Relaxed structures from a DFT study of Ga on Hf's site near the interface of amorphous HfO2 on amorphous InGa3Zn2O8

They can include metastable forms and reference structures, such as a clean host or a free molecule. Learned potentials proposed many of the starting structures, and made any amorphous part.

A periodic cell (Ga61Hf79In20O320Zn40, charge +1), relaxed in HSE06:
520
Lattice="11 11 0 -11 11 0 0 0 25.96" pbc="T T T"
O -4.752 8.376 0.013
O 6.169 8.492 0.073
Ga 0.88 15.717 0.122
Ga 0.879 4.917 0.161
O 0.686 1.375 0.412
Ga -9.221 9.31 0.539
O 4.226 11.011 0.512
O 4.47 5.822 0.736
Ga 1.722 9.403 0.73
O -6.741 10.993 0.655
O 4.505 16.751 0.738
O 0.523 18.981 0.793
O -0.719 5.93 0.93
O -7.568 8.455 0.899
O 3.324 8.503 0.867
Zn 4.777 12.853 0.914
O -0.734 16.722 0.868
O 0.267 8.286 0.987
Zn -6.254 12.905 0.974
In -1.402 13.48 1.079
In -1.189 2.496 1.152
O 7.782 9.947 1.276
O -3.349 9.963 1.303
Zn 7.354 11.854 1.634
O 1.826 16.405 1.612
O 1.796 5.584 1.659
O -3.832 5.854 1.713
Zn -3.761 11.834 1.707
O -3.824 16.843 1.685
Zn -3.985 7.969 1.806
Zn 7.076 7.956 1.759
In -1.185 20.806 1.814
In -1.298 9.787 1.858
O -9.976 10.328 1.922
Ga 4.492 9.817 1.974
O 1.024 10.527 2.031
Zn -5.324 15.6 2.043
Zn 5.709 15.558 2.049
Ga -6.54 9.778 2.087
O -4.784 13.623 2.12
O 6.203 13.608 2.136
Ga -9.586 12.277 2.155
O -7.844 13.029 2.193
O 3.192 13.043 2.203
Ga 0.522 17.688 2.204
Ga 0.472 6.817 2.28
O 0.521 13.839 2.28
O -1.963 18.725 2.33
O 0.609 3.047 2.421
In 3.457 6.775 2.442
O -2.081 7.785 2.422
Ga 1.518 12.28 2.426
In 3.469 17.757 2.44
O -1.675 11.854 2.456
O 9.377 11.87 2.48
Ga -2.117 16.622 2.531
O -2.075 3.776 2.587
Ga -2.138 5.664 2.578
O -2.108 14.726 2.581
Zn 2.708 14.871 2.634
Zn 2.594 3.847 2.705
O 5.169 8.111 2.826
O -5.813 8.082 2.878
O 5.797 11.042 2.898
O -5.268 11.049 2.991
O 1.724 7.926 3.077
O 1.708 18.792 3.1
O 4.209 4.905 3.352
O 3.328 10.25 3.37
O 4.25 15.927 3.37
O -7.7 10.156 3.462
O -0.385 16.705 3.478
O -0.417 5.833 3.562
Zn -3.495 13.871 3.62
Zn 7.544 13.889 3.595
Ga -9.519 9.604 3.712
Zn -6.985 12.001 3.719
Zn 4.175 12.027 3.722
Ga 1.527 9.674 3.779
Ga 0.148 14.973 3.793
Ga 0.134 4.096 3.899
O -0.724 9.648 3.987
O -0.701 20.619 3.953
O -9.835 11.739 4.062
O 1.179 11.75 4.223
O -2.819 6.056 4.347
O -2.781 17.034 4.308
Ga 6.762 10.638 4.4
In -1.992 7.976 4.549
Ga -4.3 10.643 4.475
In -0.946 11.765 4.531
In 10.086 11.791 4.498
O 1.893 15.182 4.459
In -1.955 18.956 4.478
O 1.874 4.305 4.563
O 7.088 8.871 4.609
Ga -5.587 7.859 4.726
Ga 5.422 7.889 4.673
O -3.948 8.884 4.713
O 3.442 6.899 4.852
O -3.009 11.947 4.944
O 8.022 11.942 4.92
O 3.425 17.862 4.89
O -0.75 2.963 5.042
O -0.738 13.923 5.011
Ga 3.45 5.056 5.149
O -4.418 14.573 5.096
O 6.611 14.56 5.092
Ga 3.419 16.019 5.139
O -7.343 12.965 5.284
O 3.71 12.96 5.277
Ga -3.793 16.197 5.546
Ga -3.797 5.186 5.579
O 1.613 9.274 5.599
O 1.58 20.255 5.561
O -5.13 6.421 5.73
O 5.89 6.45 5.676
O 5.855 11.208 5.903
O -5.175 11.236 5.976
In -9.118 12.24 6.019
Ga 2.759 7.995 6.138
In 1.942 12.298 6.094
Ga 2.731 18.996 6.132
Zn -5.958 13.908 6.179
Zn 5.076 13.924 6.176
O -6.46 8.675 6.332
O 4.563 8.685 6.305
O -1.293 18.904 6.439
O -0.197 0.318 6.544
O -1.274 7.914 6.482
O -0.211 11.327 6.595
Zn 0.024 9.325 6.729
Ga 7.423 12.066 6.733
Zn 0.002 20.311 6.689
Ga -0.559 3.401 6.81
O 4.069 4.547 6.826
Ga -3.597 12.089 6.764
Ga -0.568 14.41 6.776
O 4.023 15.51 6.821
Ga -6.29 10.358 7.113
Ga 4.742 10.369 7.074
O 1.039 2.629 7.323
O -0.458 5.147 7.29
O -3.056 5.179 7.288
O 1.043 13.684 7.33
O -3.078 16.192 7.268
O -0.475 16.156 7.255
Zn -5.358 7.23 7.424
Zn 5.658 7.218 7.392
O -8.004 10.981 7.374
O 3.037 11.001 7.397
O -1.913 2.325 7.572
Ga -1.875 6.604 7.63
O -4.697 13.323 7.574
O -1.923 13.348 7.562
O 6.319 13.291 7.557
Ga -1.893 17.614 7.606
O 2.05 7.411 7.716
O 2.02 18.42 7.716
O -2.723 10.775 7.795
O 8.308 10.751 7.757
O -3.608 7.642 8.224
O 7.394 7.647 8.213
Ga -1.125 11.676 8.2
Ga 9.901 11.651 8.183
Zn 0.923 5.886 8.293
Zn 0.899 16.886 8.28
O -5.241 10.38 8.6
O 5.792 10.401 8.554
In -3.317 3.588 8.678
O 0.44 9.781 8.679
In -3.325 14.613 8.679
O 0.395 20.8 8.656
Ga 4.201 4.672 8.77
Ga 7.439 9.413 8.834
Ga 4.193 15.663 8.765
O -6.475 6.645 8.889
O 4.547 6.664 8.876
Ga -3.563 9.408 8.852
Ga -8.814 10.329 8.9
Ga 2.214 10.342 8.921
Zn 1.779 2.648 9.022
Zn 1.753 13.679 9.048
O -7.231 13.876 9.145
O 3.758 13.87 9.146
O -0.799 6.887 9.22
Zn -5.538 12.542 9.187
Zn 5.478 12.504 9.166
O -0.816 17.886 9.203
Ga 2.833 18.381 9.447
Ga 2.854 7.388 9.453
O 6.003 15.631 9.533
O 2.382 5.458 9.6
O -7.556 9.167 9.574
O 3.464 9.174 9.594
O -4.999 15.641 9.558
O 2.347 16.454 9.595
Ga -0.269 8.686 10.023
O -9.05 11.769 9.971
O 1.948 11.791 9.976
O -1.105 11.993 10.031
O 9.9 11.987 10.018
Ga -0.29 19.685 10.005
O -2.052 9.315 10.117
O 8.935 9.322 10.11
O 7.169 13.05 10.092
O -3.833 13.066 10.099
In -4.678 6.63 10.181
In 6.313 6.644 10.183
O -2.139 4.152 10.445
O -2.148 15.165 10.443
O -4.577 8.829 10.473
O 6.414 8.839 10.464
O 1.347 7.817 10.608
O 1.323 18.825 10.598
Ga -1.448 5.859 10.684
Ga -6.143 9.878 10.661
Ga 4.855 9.869 10.705
Ga -1.456 16.866 10.68
O 1.138 3.143 10.765
O -6.183 11.697 10.766
O 4.824 11.685 10.754
O 1.099 14.157 10.78
Ga -2.7 11.948 11.014
Ga 8.31 11.935 11.003
Zn -10.526 11.442 11.125
Zn 0.478 11.462 11.142
O -2.858 6.851 11.163
In -7.69 12.995 11.206
In 3.333 12.997 11.195
O -2.863 17.865 11.159
Ga 1.855 4.805 11.409
Ga 1.831 15.814 11.412
Zn -3.747 14.49 11.578
Zn 7.259 14.471 11.575
O 3.545 4.015 11.697
O -0.02 5.314 11.686
Ga -3.049 8.813 11.666
Ga 7.942 8.811 11.665
O 3.522 15.019 11.688
O -0.042 16.331 11.707
O 0.101 9.603 11.843
O 0.081 20.598 11.843
O -5.901 6.66 11.862
O 5.095 6.667 11.872
In -0.702 3.139 12.034
In -0.71 14.146 12.065
O -3.307 10.695 12.204
O 7.688 10.687 12.195
O -6.485 9.359 12.372
O 4.527 9.367 12.414
Ga 4.737 5.051 12.536
Ga 1.147 8.033 12.495
O -2.618 13.108 12.503
O 8.388 13.092 12.492
Ga 4.725 16.049 12.522
Ga 1.134 19.04 12.489
O 0.015 1.288 12.819
O 2.113 6.316 12.821
O 0.027 12.299 12.847
O 2.103 17.327 12.815
O -8.155 11.963 12.939
O 2.855 11.967 12.927
O -4.763 15.119 13.003
O 6.203 15.08 12.972
Zn 5.702 8.044 13.2
Zn -5.301 8.053 13.175
O 1.286 3.718 13.342
O -0.401 7.405 13.397
O -3.397 8.249 13.352
O 7.603 8.251 13.357
O 1.288 14.738 13.36
O -0.402 18.42 13.424
Zn -0.6 10.411 13.462
Zn 10.403 10.414 13.466
Zn -7.533 10.222 13.619
Zn 3.452 10.228 13.642
O -1.286 4.197 13.802
O -1.284 15.2 13.836
Hf 0.258 5.519 13.863
Hf 0.252 16.533 13.883
O 2.113 19.622 14.048
Hf 1.583 1.944 14.108
O 2.12 8.61 14.06
Hf -3.566 11.81 14.096
Hf 7.433 11.789 14.08
Hf 1.627 12.968 14.113
O 4.298 5.241 14.378
O 4.299 16.249 14.363
Zn -2.079 7.462 14.51
Zn -2.066 18.502 14.528
Hf 3.185 6.925 14.717
O -2.068 10.683 14.722
O 8.94 10.672 14.725
O -5.247 13.039 14.741
O 5.763 13.001 14.72
Hf 3.187 17.934 14.701
O -6.072 7.948 14.957
O 4.937 7.919 14.983
Hf 5.71 14.993 15.044
O 0.524 10.735 15.057
O -10.465 10.782 15.066
Hf -5.272 15.024 15.072
O -4.872 10.627 15.269
O 6.145 10.593 15.268
O -2.484 13.136 15.34
O 8.499 13.122 15.322
O 1.666 5.678 15.36
O 1.666 16.7 15.364
O -7.694 10.585 15.518
O 3.287 10.598 15.537
O -7.95 13.456 15.509
O 3.108 13.477 15.501
O -3.686 5.032 15.568
O -0.923 5.942 15.602
O -3.681 16.055 15.636
O -0.915 16.946 15.635
O 0.431 2.176 15.773
Hf -1.878 4.083 15.791
O 0.516 13.114 15.806
Hf -1.871 15.101 15.826
O -3.05 7.882 16.141
Hf -1.021 11.836 16.094
Hf 9.953 11.841 16.104
Hf -6.399 11.988 16.112
Hf 4.65 11.953 16.128
Hf 1.583 9.447 16.168
Hf -9.411 9.454 16.152
O -3.016 18.885 16.164
Hf 6.183 8.839 16.429
Hf -4.834 8.862 16.417
O 2.721 7.672 16.614
O 2.727 18.688 16.596
O 0.004 8.092 16.71
O 0.011 19.109 16.728
O -0.043 4.119 17.05
O 5.43 14.951 17.036
O -0.031 15.08 17.048
Hf 0.674 6.187 17.061
O -5.597 14.969 17.072
Hf 0.683 17.19 17.081
Hf 1.829 2.987 17.159
Hf 1.882 13.976 17.172
O -5.515 7.191 17.544
O -0.875 10.367 17.478
O 10.091 10.386 17.518
O 5.507 7.184 17.586
O -5.074 12.21 17.623
O 6.018 12.205 17.607
O -2.55 4.294 17.707
Hf -1.864 8.489 17.716
Hf -4.149 5.631 17.784
O -2.549 15.256 17.754
Hf -4.154 16.596 17.846
Hf -1.849 19.479 17.76
O -1.463 1.857 17.869
O -6.053 9.705 17.928
O -3.506 9.7 17.882
O 4.937 9.729 17.874
O 7.496 9.661 17.91
O -8.832 10.104 17.885
O 2.153 10.064 17.927
O -1.427 12.802 17.878
O 3.557 12.841 17.879
O -7.521 12.875 17.898
O 2.167 4.832 18.016
O 2.188 15.831 17.997
Hf -7.316 8.073 18.437
Hf 3.703 8.091 18.452
O 1.032 1.778 18.575
O 1.142 12.802 18.632
O -2.746 6.859 18.668
O -2.757 17.825 18.715
Hf -5.747 13.828 18.823
Hf 5.342 13.829 18.796
Hf -0.942 3.676 18.895
O -0.232 5.792 18.911
Hf -0.928 14.621 18.904
O -0.246 16.738 18.906
O 1.687 7.546 19.029
O 1.66 18.5 18.99
Hf -4.628 10.917 19.198
Hf 6.459 10.922 19.208
Hf -0.969 11.36 19.25
Hf 10.105 11.463 19.239
Hf -8.345 11.495 19.326
Hf 2.75 11.475 19.307
O 6.088 15.784 19.402
O -0.863 8.493 19.532
O -4.864 15.709 19.489
O -0.864 19.382 19.567
O 3.851 6.431 19.668
O 3.841 17.437 19.66
O -4.112 13.084 19.81
O 6.972 13.111 19.814
Hf 1.778 5.644 19.919
Hf 1.79 16.609 19.909
O -6.401 11.941 19.999
O 4.712 11.911 19.969
O -7.75 9.407 20.097
O 3.322 9.446 20.109
O -2.686 10.796 20.108
O 8.411 10.801 20.119
O -10.219 10.76 20.153
O 0.767 10.834 20.212
O 0.721 3.924 20.335
O -2.131 4.564 20.259
O 0.763 14.875 20.29
O -2.09 15.499 20.344
Hf -1.541 6.538 20.435
O -1.104 13.037 20.407
O 4.257 14.406 20.426
O -1.146 2.114 20.464
Hf 0.966 8.804 20.511
O -6.822 14.457 20.459
Hf -1.526 17.479 20.452
Hf 0.958 19.755 20.526
O -4.903 9.74 20.914
O 6.194 9.683 20.857
O 2.504 12.514 21.145
O -8.676 12.618 21.144
Hf 4.759 16.298 21.143
Hf 4.701 5.345 21.219
O 0.402 6.846 21.277
O -2.978 7.691 21.301
Hf -3.488 14.315 21.258
Hf 7.676 14.261 21.297
O 0.409 17.735 21.274
Hf 0.66 13.163 21.351
O -2.881 18.658 21.399
Hf 0.537 2.33 21.562
O 2.681 16.548 21.727
O 2.639 5.639 21.752
Hf -2.957 9.635 21.794
Hf 8.13 9.615 21.786
Hf -6.645 9.033 21.867
Hf 4.411 9.102 21.908
O -0.807 9.446 21.948
O -0.658 20.45 21.93
O -4.348 4.903 21.966
O -5.724 7.163 22.007
Hf -6.833 13.017 22.011
Hf 4.344 12.951 21.994
O -4.402 15.956 22.029
O 5.241 7.204 22.08
O 2.29 8.501 22.137
O 2.285 19.387 22.141
O -1.86 5.75 22.468
O -6.808 10.961 22.527
O -4.832 13.185 22.517
O 6.339 13.17 22.542
O 4.555 10.984 22.554
O -1.899 16.678 22.67
O -2.204 2.832 22.947
Hf -3.782 6.68 22.922
O -2.373 13.765 22.884
O 4.256 14.907 22.896
O -6.806 14.993 22.923
O 0.568 14.358 23.001
Hf -3.8 17.713 23.004
O 0.516 3.52 23.148
Hf 1.63 6.848 23.063
O 0.49 11.866 23.066
Hf 1.641 17.704 23.054
O 0.421 0.962 23.268
O 7.014 8.784 23.403
O -3.885 8.723 23.457
O 8.735 10.652 23.498
O -2.434 10.809 23.461
Hf -0.454 10.216 23.724
Hf -0.252 21.112 23.747
Hf -1.242 15.18 23.772
Hf -1.298 4.43 23.855
O 0.342 19.114 23.949
O -6.751 8.921 24.018
O -7.848 12.712 24.049
O 0.415 8.33 24.058
O 4.137 9.098 24.111
O 3.338 12.529 24.056
O 3.098 6.406 24.383
Hf 1.464 13.114 24.429
Hf -3.929 13.225 24.393
Hf 7.207 13.266 24.44
O 3.104 17.32 24.399
O 0.312 5.869 24.495
O -5.208 5.972 24.463
O 5.783 6.017 24.511
Ga 4.424 10.946 24.503
O 0.299 16.66 24.479
Hf -7.108 10.856 24.555
Hf 1.27 2.223 24.686
O -2.53 6.698 24.711
O -4.963 11.357 24.695
Hf 4.143 4.552 24.794
O 6.285 11.336 24.793
Hf 4.198 15.471 24.752
O -9.124 10.243 24.935
O -2.693 17.98 24.851
O -2.955 4.053 24.982
Hf 7.58 9.816 25.11
Hf -3.574 9.931 25.122
O -2.833 14.956 25.064
Hf -6.398 7.446 25.346
Hf 4.563 7.561 25.325
O 1.236 10.559 25.265
Hf -0.824 7.423 25.385
O -1.531 9.415 25.436
O 5.486 14.03 25.404
O -5.557 14.076 25.41
O 2.385 14.745 25.398
Hf -0.799 18.28 25.362
O -0.305 3.559 25.548
O 2.342 3.874 25.483
O -0.18 14.205 25.51
O -1.298 20.409 25.512
Zn -3.76 5.577 25.802
O 0.732 11.803 25.825
Zn -3.715 16.521 25.766
O -2.832 12.332 25.898
O 8.331 12.469 25.944
